[AK13] BaNiO2 [Cmcm] (remark: doubtful): hole effective mass (harmonic mean over directions) = 1.622 m_0
[r2SCAN] Ag5Te2Se [C2/c], ε_biax = -2.4% in the (001) plane: E_strain = 6.392 meV atom⁻¹, mean in-plane normal stress in the tension-positive convention = -1.659 GPa
[SevenNet-l3i5 (machine-learned potential)] CaNi2Al [P4/mmm] (remark: without LO-TO splitting): highest optical phonon frequency at Γ = 281 cm^-1
[HSE06+D3] CO2-III [Cmce], P = 1 GPa: conduction-band effective mass = 0.70 m_0
[PBEsol] BaPdAuGa [R3m], on the lattice of BaPdCuGa: elastic Debye temperature θ_D = 194.4 K
[HSE06] Ta3V7FeAl [P3m1], on the lattice of Ta3Mn7FeAl: calculated E_g = 0.00 eV
[PET-MAD-S 1.6 (machine-learned potential)] La4Ir3Zn [Pmm2], +4.5% [100] uniaxial strain, lateral dimensions fixed: E_strain = 12.88 meV atom⁻¹, axial stress under uniaxial loading (tensile positive) = 3.683 GPa
[PET-OMat-S (machine-learned potential)] PbCdSnTe3 [P3m1]: lowest zone-center optical phonon frequency (negative if imaginary) = 27.38 cm^-1
[r2SCAN] RhPt8 [I4/mmm], uniaxial strain ε = +0.75% along [001]: calculated E_g = 0.00 eV
[vdW-DF-cx] Li2HCl [R-3m], +1% biaxial strain in the (0001) plane: mean atomic volume = 13.5 Å³/atom
[PET-OMAD-S (machine-learned potential)] YHf2N3 [I4/mmm]: C44 = 136.5 GPa, Voigt-Reuss-Hill Poisson ratio ν_VRH = 0.219, longitudinal acoustic velocity (polycrystalline average) = 6.296 km/s, polycrystalline shear wave velocity = 3.775 km/s, elastic Debye temperature θ_D = 540.5 K
[HSE06] Pb3Nb2ZrO9 [P-3m1]: mean atomic volume = 13.6 Å³/atom
[HSE06] Y3Au4As4 [Immm]: mean atomic volume = 21.4 Å³/atom
[r2SCAN] Ag4In3 [I4/mmm], P = 20 GPa: electronic DOS in a window of about ±0.2 eV centered on the Fermi energy = 0.247 states/eV per atom
[HSE06] SrCd2Br6 [C2/m] (remark: doubtful: the result may have an error that comes from the set-up or the analysis): mean first-shell distance at the Br site = 3.041 Å
[PET-OMat-S (machine-learned potential)] FePdN2 [I-42d] (remark: without LO-TO splitting): highest optical phonon frequency at Γ = 753 cm^-1
[PBEsol+DMFT] corundum-type V2O3 [R-3c], +1% biaxial strain in the (11-20) plane: long-time d-shell moment in the paramagnet (maximum over sites) = 1.610 μ_B, largest instantaneous d-shell magnetic moment = 2.056 μ_B, effective mass enhancement = 4.779
[PET-MAD-S 1.6 (machine-learned potential)] Sr2Cu3GaSn4 [P-4m2]: E_f = -0.39 eV atom⁻¹
[PET-OMAD-S (machine-learned potential)] ordered Hf0.75Ti0.25P [P3m1]: lowest zone-center optical phonon frequency (negative if imaginary) = 87.39 cm^-1
[r2SCANh] IrSbTe [P2_13], ε_biax = +1% in the (111) plane: calculated lowest direct band-gap energy E_dir = 1.790 eV
[r2SCAN] Hf5Ga2Ge3 [R-3m]: mean atomic volume = 20.2 Å³/atom
[r2SCAN] Y3InN [Pm-3m] (remark: doubtful: two programs disagree under PBEsol): mean NN distance = 2.604 Å, average of the 12 shortest interatomic distances from the In site = 3.401 Å
[SCAN+rVV10] GeH4 [I-43m]: E_f = 0.11 eV atom⁻¹
[PET-OMat-S+D3(BJ) (machine-learned potential)] ZrSe2 [R-3m]: G_H = 19.25 GPa, modulus of elasticity (Hill average) = 49.21 GPa, C11 = 105.8 GPa, C12 = 24.40 GPa, C13 = 14.65 GPa, C33 = 44.76 GPa